{"formula": "bare Mo(110)", "case": "MoCl5 adsorbed on a full inhibitor layer of 1-hexyne (bound by BuCCH → C6H9* + ½ H2; 5.9 per nm²), less one molecule per cell,, 1.54 nm² cell, gas at 10 Pa", "xc": "transition-state theory on r2SCAN+rVV10", "remark": "not checked against measurements; it binds more strongly between the inhibitors; the adsorbed precursor is ionized, so this holds only at about one per cell; with estimated vibrations", "log10 θeq of the intact molecule at 400 °C, neglecting reactions": -3.3}
{"formula": "clean TiN(100) surface", "case": "MoCl5 adsorbed on a full inhibitor layer of aniline (bound by aniline → C6H6N* + ½ H2; 4.5 per nm²), 1.78 nm² supercell, gas pressure 10 Pa", "xc": "transition-state theory on r2SCAN+rVV10", "remark": "not checked against measurements; it binds more strongly between the inhibitors; its electronic state is in doubt; the adsorbed precursor is ionized, so this holds only at about one per cell; with estimated vibrations", "log10 θeq of the intact molecule at 400 °C, neglecting reactions": -4.7}
{"formula": "amorphous SiO2 slab bearing 4.1 surface Si-CH3 groups per nm²", "case": "butanethiol adsorbed, 1.45 nm² supercell, gas pressure 10 Pa", "xc": "transition-state theory on optB88-vdW//r2SCAN+rVV10", "remark": "not checked against measurements; one patch of a glass that a learned potential made; the slab may have a lower form", "log10 θeq of the intact molecule at 250 °C, neglecting reactions": -5.8}
{"formula": "Ru (0001), bare", "case": "tetrakis(dimethylamido)hafnium adsorbed on a full inhibitor layer of butanal (bound by butanal → C4H7O* + ½ H2; 3.8 per nm²), less one molecule per cell,, 1.57 nm² supercell, gas pressure 10 Pa", "xc": "transition-state theory on r2SCAN+rVV10", "remark": "not checked against measurements; with estimated vibrations", "log10 θeq of the intact molecule at 250 °C, neglecting reactions": -7.5}
{"formula": "amorphous Si3N4 with 4.3 NH2 and 4.3 NH per nm²", "case": "HfCl4 adsorbed on a full inhibitor layer of benzoic acid (bound by PhCOOH + NH2* → C7H5O2* + NH3; 4.3 per nm²), 1.16 nm² cell, gas at 10 Pa", "xc": "transition-state theory on r2SCAN+rVV10", "remark": "not checked against measurements; one patch of a glass that a learned potential made; the slab has a lower form; with estimated vibrations", "log10 θeq of the intact molecule at 250 °C, neglecting reactions": -9.5}
{"formula": "Cu (111), bare", "case": "tricarbonyl(2,3-dimethylbutadiene)ruthenium adsorbed on a full inhibitor layer of acetylacetone (enol) (bound by Hacac → C5H7O2* + ½ H2; 2.7 per nm²), less one molecule per cell,, 1.48 nm² supercell, gas pressure 10 Pa", "xc": "transition-state theory on r2SCAN+rVV10", "remark": "not checked against measurements; the inhibitors move aside, over an unknown barrier; with estimated vibrations", "log10 θeq of the intact molecule at 250 °C, neglecting reactions": -5.4}
{"formula": "amorphous HfO2 with 6.7 OH per nm²", "case": "(cyclopentadienyl)tris(dimethylamido)hafnium adsorbed on a full inhibitor layer of butyltrihydroxysilane (bound by Si(nBu)(OH)3 + OH* → SiC4H11O3* + H2O; 4.2 per nm²), 1.19 nm² cell, gas at 10 Pa", "xc": "transition-state theory on HSE06-D3(BJ)//r2SCAN+rVV10", "remark": "not checked against measurements; one patch of a glass that a learned potential made; the reference layer relaxed to a lower form; with estimated vibrations", "log10 θeq of the intact molecule at 250 °C, neglecting reactions": -8.7}
{"formula": "amorphous Al2O3 with 7.2 OH per nm²", "case": "HfI4 adsorbed, 1.11 nm² cell, gas at 10 Pa", "xc": "transition-state theory on r2SCAN+rVV10", "remark": "not checked against measurements; includes a surface proton's move; one patch of a glass that a learned potential made; the slab has a lower form", "log10 θeq of the intact molecule at 250 °C, neglecting reactions": 0.0}
{"formula": "W (110), bare", "case": "MoO2Cl2 adsorbed on a full inhibitor layer of (dimethylamino)trimethylsilane (bound by SiMe3(NMe2) → SiC5H14N* + ½ H2; 2.0 per nm²), less one molecule per cell,, 1.48 nm² supercell, gas pressure 10 Pa", "xc": "transition-state theory on rev-vdW-DF2//r2SCAN+rVV10", "remark": "not checked against measurements; the adsorbed precursor has a lower state, perhaps behind a barrier; with estimated vibrations", "log10 θeq of the intact molecule at 400 °C, neglecting reactions": 0.0}
{"formula": "Co (0001), bare", "case": "HfCl4 adsorbed on a full inhibitor layer of acetic acid (bound by AcOH → C2H3O2* + ½ H2; 6.8 per nm²), 1.47 nm² supercell, gas pressure 10 Pa", "xc": "transition-state theory on rev-vdW-DF2//r2SCAN+rVV10", "remark": "not checked against measurements; with estimated vibrations", "log10 θeq of the intact molecule at 250 °C, neglecting reactions": -10.6}